Crystal	Space group	Functional	Result
Li2 O3 Si1	Cmc2_1	the study of doping limits (r²SCAN, against HSE06's band edges)	n-type doping limit (E_CBM − E_F) 0.92 eV; p-type doping limit above the VBM 1.06 eV; minimum of the electron and hole doping limits 0.92 eV
Ca1 In2 O4	Fd-3m	the study of doping limits (r²SCAN, against HSE06's band edges)	n-type doping limit (E_CBM − E_F) -0.39 eV; p-type doping limit above the VBM 1.97 eV
O7 P2 Pd2	C2/c	the study of doping limits (r²SCAN, against HSE06's band edges)	n-type doping limit (E_CBM − E_F) 0.067 eV; p-type doping limit above the VBM 0.12 eV
ScSI	Pmmn	the study of doping limits (r²SCAN+rVV10, against HSE06's band edges)	n-type doping limit (E_CBM − E_F) -0.27 eV; p-type doping limit above the VBM -0.04 eV